Calculated properties

LaSiAl3 in I4mm by r2SCAN => bulk resistivity × MFP, c direction 12.35 10⁻¹⁶ Ω m²
ScTa5 in #189 by PBEsol => bulk resistivity × MFP, c direction 8.999 10⁻¹⁶ Ω m²
HfAlS in #129 by PBEsol => bulk resistivity × MFP, c direction 69.28 10⁻¹⁶ Ω m²
TaIrRhIn in #119 by r2SCAN => bulk resistivity × MFP, c direction 21.67 10⁻¹⁶ Ω m²